compound	case	method	remark	harmonic wavenumber (intensity-weighted mean) [cm-1]
otherwise hydrogen-terminated Si(110) surface	band of the bend of SiH bonded to three Si (6 modes per cell) at the reacting site after the step SiHCl3(g) → SiHCl2* + Cl* (at two bonded surface atoms (bare Si and bare Si)), 1.3 nm² per periodic cell	DFT-PBEsol	the product may have lower forms	590